DFT results

| crystal | space group | system | theory | result | experimental value |
|---|---|---|---|---|---|
| HoSeF | Pnma | - | rev-vdW-DF2 | mass per unit volume 6.90 g/cc; energy relative to competing phases 15 meV atom⁻¹ | - |
| rhombohedral Sr4TeSe3 | R3m, No. 160 | - | r2SCAN+rVV10 | mass per unit volume 3.43 g/cc; energy relative to competing phases 387 meV atom⁻¹; atomisation energy per atom 4.21 eV per atom | - |
| triclinic Li3Nb4VO12 | P1, No. 1 | - | r2SCAN meta-GGA | mass per unit volume 4.94 g/cc; energy relative to competing phases 31 meV atom⁻¹; atomisation energy per atom 6.18 eV per atom; density of states at the Fermi energy 0.18 per eV per atom | - |
| Cd2Sn2Sb3P | C2 | - | r2SCAN+rVV10 | mass per unit volume 5.60 g/cc; energy relative to competing phases 17 meV atom⁻¹; atomisation energy per atom 2.75 eV per atom | - |
| NaZn2AlS4 | I-42m | - | r2SCAN+rVV10 | mass per unit volume 3.08 g/cc; energy relative to competing phases 57 meV atom⁻¹; atomisation energy per atom 3.71 eV per atom | - |
| trigonal InSiSe3 | P-31m, No. 162 | - | r2SCAN+rVV10 | mass per unit volume 5.04 g/cc; energy relative to competing phases -51 meV atom⁻¹; atomisation energy per atom 3.72 eV per atom | - |
| rhombohedral In2KrSe2 | R-3m, No. 166 | no spin | r2SCAN+rVV10 | mass per unit volume 4.77 g/cc; atomisation energy per atom 2.68 eV per atom | - |
| fluorite cadmium(II) fluoride | Fm-3m, No. 225 | - | r2SCAN meta-GGA | mass per unit volume 6.39 g/cc; energy relative to competing phases -860 meV atom⁻¹; atomisation energy per atom 3.44 eV per atom | density 6.382 g/cm³ (293 K, given as specific gravity), cohesive energy 229.8 kcal/mol |
| tetragonal Sr2Sc2Ge2O | I4/mmm, No. 139 | - | r2SCAN meta-GGA | mass per unit volume 4.48 g/cc; energy relative to competing phases -78 meV atom⁻¹; atomisation energy per atom 4.77 eV per atom; density of states at the Fermi energy 0.05 per eV per atom | - |
| half-Heusler HoPtSb | - | - | r2SCAN meta-GGA | mass per unit volume 11.40 g/cc; energy relative to competing phases -194 meV atom⁻¹ | - |
| Sc2Pt4Al3 | Cmce | - | r2SCAN meta-GGA | mass per unit volume 10.62 g/cc; energy relative to competing phases 31 meV atom⁻¹; atomisation energy per atom 5.82 eV per atom; density of states at the Fermi energy 0.41 per eV per atom | - |
| monoclinic Zr3Ni4As4 | Pm, No. 6 | - | r2SCAN meta-GGA | mass per unit volume 7.56 g/cc; energy relative to competing phases 40 meV atom⁻¹; atomisation energy per atom 5.14 eV per atom; density of states at the Fermi energy 0.20 per eV per atom | - |
| Tm2Cr2C3 | C2/m | - | r2SCAN meta-GGA | mass per unit volume 8.75 g/cc; energy relative to competing phases -22 meV atom⁻¹; density of states at the Fermi energy 0.36 per eV per atom | - |
| orthorhombic CuAlSnS4 | Imma, No. 74 | - | r2SCAN+rVV10 | mass per unit volume 4.27 g/cc; energy relative to competing phases -15 meV atom⁻¹; atomisation energy per atom 4.16 eV per atom | CuAlSnS4 (α, cubic): density 4.08 g/cm³ (direct density measurement) |
| CaAcPt4 | F-43m | - | r2SCAN meta-GGA | mass per unit volume 14.55 g/cc; energy relative to competing phases 8 meV atom⁻¹; atomisation energy per atom 5.79 eV per atom; density of states at the Fermi energy 0.71 per eV per atom | - |
| eta-carbide W4Co2C | - | - | r2SCAN meta-GGA | mass per unit volume 16.13 g/cc; energy relative to competing phases 50 meV atom⁻¹; atomisation energy per atom 6.99 eV per atom; density of states at the Fermi energy 0.42 per eV per atom | - |